First-principles data

compound	space group	system	theory	remark	result
W$_3$MoS$_4$Se$_4$	#156	under biaxial strain of -1% in the (0001) plane	DFT-PBEsol	-	hole mass (harmonic mean over directions) 0.818 m_e
LaYSc$_2$O$_6$ (lanthanum yttrium scandium oxide)	#6	-	WC	doubtful	hole mass (harmonic mean over directions) 2.263 m_e
Y2ScInN4	R3m	-3% biaxial strain in the (0001) plane	DFT-PBE	-	hole mass (harmonic mean over directions) 0.433 m_e; energy relative to the unstrained cell 30.84 meV/atom; mean in-plane stress, positive in tension -12.66 GPa
Cd$_2$SnGeO$_6$	#146	-	PBE+D3+SOC	-	hole mass (harmonic mean over directions) 2.064 m_e